[r2SCAN+rVV10] CsSbBr6 (#12) (remark: elastically unstable): elastic modulus c46 = 1.4 GPa
[r2SCAN+rVV10] C6H22N4O16P4Zn4 (#2): Pugh's ratio B/G = 2.16, vl = 5.25 km s⁻¹, vt = 2.81 km s⁻¹, average sound velocity = 3.14 km s⁻¹, θD = 457 K, minimum lattice thermal conductivity κ_min = 1.4 W/(m·K)
[r2SCAN] Ca3Ru2Ga9 (#71): resistivity–mean free path product along the worst axis = 28.2 ×10⁻¹⁶ Ω m²
[r2SCAN] HfAu4 (#87): interband imaginary permittivity ε″ at 0.5 eV = 25, interband imaginary permittivity ε″ at 0.75 eV = 22, interband imaginary permittivity ε″ at 1 eV = 21, interband imaginary permittivity ε″ at 1.25 eV = 28, interband imaginary permittivity ε″ at 1.5 eV = 38, interband imaginary permittivity ε″ at 2 eV = 26
[r2SCAN] Pd6Al5 (#71): bulk elastic modulus = 152 GPa
[r2SCAN+U] Rb5NpF9 (#36): cell volume per atom = 19.5 Å^3/atom
[GW (G₀W₀@r2SCAN)] Ge3Si (P-4m2): calculated smallest direct gap = 1.28 eV, quasiparticle weight at the valence band maximum = 0.78, spectral weight of the quasiparticle peak at the CBM = 0.79, calculated energy gap including spin-orbit interaction = 0.96 eV, calculated Eg^dir (with SOC) = 1.20 eV
[r2SCAN] Sc3Co4Ga2 (C2/m): occupation n_4p per Ga atom = 2.9, normalized first moment of the occupied Ga 4p projected density of states about EF = -3.04 eV